Calculated properties

CCrTaW (space group P-3m1), +1.2% uniaxial strain along [0001] by LDA -> density of electronic states g(E) within roughly 0.2 eV on either side of the Fermi level 0.839 states/eV per atom, energy difference ΔE with respect to the unstrained lattice 1.795 meV atom⁻¹, uniaxial stress (tension positive) 4.153 GPa
MnTe2Zn (space group P-4m2), +1.5% biaxial strain in the (001) plane by GGA-PBEsol -> hole effective mass (harmonic mean over directions) 0.818 m₀, maximum site-projected spin moment 4.021 μ_B, energy difference ΔE with respect to the unstrained lattice 1.728 meV atom⁻¹, mean in-plane stress σ∥ (positive = tensile) 0.653 GPa
S3SeSn2 (space group Pm), +3% biaxial strain in the (100) plane, other dimensions held by PBE+D3(BJ) (remark: doubtful) -> hole effective mass (harmonic mean over directions) 0.514 m₀
Hf2N5TiZr2 (space group R-3m), -0.5% biaxial strain in the (0001) plane by GGA-PBEsol -> average volume per atom 11.1 Å³ per atom
HfSe8Zr3 (space group P-4m2) by LDA (remark: doubtful: the gap is so narrow that the bands may be inverted) -> hole effective mass (harmonic mean over directions) 0.224 m₀
CdMn3Se4 (space group P3m1), +2.4% biaxial strain in the (0001) plane by PBE0 -> maximum site-projected spin moment 4.548 μ_B
Mg3SiTe (space group Pmmm) by WC (remark: doubtful: it includes the strain energy of another functional's geometry) -> formation energy per atom -0.17 eV per atom
AlAs2Ga3P2 (space group Pm) by GFN1-xTB (tight binding) -> average volume per atom 22.7 Å³ per atom